Simulation summary

According to HSE, Li3Hg2In3Te8 (space group P-4, no. 81) has a theoretical smallest direct gap of 1.591 eV and a hole mass (harmonic mean over directions) of 0.310 m_e. At the r²SCAN level, MgZr2Cu (space group P4mm, no. 99) shows a resistivity times mean free path, ρλ (in the basal plane) of 17.17 10⁻¹⁶ Ω m² and a resistivity times mean free path, ρλ (along c) of 19.47 10⁻¹⁶ Ω m².